## CuAlSn (F-43m)
PET-OMat-S (machine-learned potential) results
shear modulus (Hill average): 25.55 GPa
Young's modulus (Hill average): 68.41 GPa
elastic constant C11: 102.3 GPa
elastic constant C12: 54.97 GPa
elastic constant C44: 26.87 GPa
Poisson's ratio (Hill average): 0.339